Computed values

| Compound | Case | Functional | Remark | Interatomic distance from the attacked Si center to the leaving-group N [Å] | Si–S_mol distance at the attacked Si [Å] | Separation between the incoming molecule's S and the transferred H [Å] | Internuclear distance r from the migrating H to the leaving-group N [Å] |
|---|---|---|---|---|---|---|---|
| amorphous Si36N22C28H54 (SiCN:H, [H] = 39 at.%) | reaction Si-N + H2S → Si-SH + H-N of one molecule with one Si-N bond, at one 1.81 Å bond picked as typical, with the attacked Si bonded to 1 H, 1 N and 2 C, and the leaving N to 3 Si at angles of 109° and 123° to the bond, in the product | r²SCAN+rVV10 | the glass is a bond-switching model | 2.47 | 2.21 | 3.77 | 1.02 |